Simulation summary

At the DFT (PBEsol) level, Ta2Fe3Ni4 (space group C2/m) shows an average DOS within approximately ±0.2 eV of the Fermi level of 1.003 states/eV per atom, a spin polarization near the Fermi level of -39.11 % and a max. atomic spin moment m$_{s}$ of 2.017 μ_B.

At the TPSS level, ordered TaW$_{0.5}$Mo$_{0.5}$N$_{2}$ (space group #156) (at 4 GPa) shows an average DOS within approximately ±0.2 eV of the Fermi level of 0.300 states/eV per atom.

At the r2SCAN meta-GGA level, Ba2Cu3 (space group R-3m) shows an average DOS within approximately ±0.2 eV of the Fermi level of 0.509 states/eV per atom.

At the r2SCAN meta-GGA level, Ti$_{2}$FeCo$_{2}$ (space group #71) (remark: doubtful) shows an average DOS within approximately ±0.2 eV of the Fermi level of 0.959 states/eV per atom, a spin polarization near the Fermi level of -17.98 % and a max. atomic spin moment m$_{s}$ of 2.569 μ_B.

According to HSE06 hybrid DFT, SrLa$_{2}$Cu$_{3}$Ag$_{3}$ (space group #189) has an average DOS within approximately ±0.2 eV of the Fermi level of 0.545 states/eV per atom.

According to PBEsol+SOC, CoV2Si2 (space group P4/mbm) has an average DOS within approximately ±0.2 eV of the Fermi level of 0.857 states/eV per atom, a max. atomic spin moment m$_{s}$ of 0.497 μ_B and a max. abs. orbital moment on a single atom of 0.004 μ_B.

According to DFT-LDA, VGe2 (space group P6222) (+2% biaxial strain in the (0001) plane, other dimensions held) (remark: doubtful: the average over energy may be far from the value at the Fermi level itself, and can even change the other way) has an average DOS within approximately ±0.2 eV of the Fermi level of 0.615 states/eV per atom.

According to HSE06 hybrid DFT, orthorhombic Ti$_{3}$Sn (+2.25% shear strain between [100] and [010]) has an average DOS within approximately ±0.2 eV of the Fermi level of 0.604 states/eV per atom, an energy relative to the unstrained structure of 0.968 meV/atom and a τ of 0.778 GPa.

According to optB88-vdW, rammelsbergite (NiAs2) (space group Pnnm) has an average DOS within approximately ±0.2 eV of the Fermi level of 0.409 states/eV per atom.

According to v2-sregTM, BaMgCu$_{2}$P$_{2}$ (space group #164) (-3% biaxial strain in the (10-10) plane) has an average DOS within approximately ±0.2 eV of the Fermi level of 0.098 states/eV per atom.

According to HSE06 hybrid DFT, B1 NbC (+1.12% shear strain between [110] and [001]) (remark: doubtful: the differences between the cells may be largely numerical noise or rounding) has an average DOS within approximately ±0.2 eV of the Fermi level of 0.285 states/eV per atom and a mean Fermi velocity ⟨v$_{F}$⟩ of 10.33 10⁵ m/s.

At the DFT-LDA level, FePt$_{6}$Hg (space group #123) shows an average DOS within approximately ±0.2 eV of the Fermi level of 0.846 states/eV per atom, a spin polarization near the Fermi level of -6.00 % and a max. atomic spin moment m$_{s}$ of 3.181 μ_B.

According to MS2, Ag$_{7}$Cu (space group #123) (+2% biaxial strain in the (110) plane) has an average DOS within approximately ±0.2 eV of the Fermi level of 0.283 states/eV per atom.

According to r2SCAN+rVV10, Mo$_{3}$Au (space group #223) has an average DOS within approximately ±0.2 eV of the Fermi level of 0.714 states/eV per atom.

According to vdW-DF3-opt2, Sr6IrO (space group P-31m) (-0.8% uniaxial strain along [0001]) has an average DOS within approximately ±0.2 eV of the Fermi level of 0.662 states/eV per atom.

At the DFT-LDA level, Ru$_{3}$PtAl$_{4}$ (space group #47) shows an average DOS within approximately ±0.2 eV of the Fermi level of 0.553 states/eV per atom.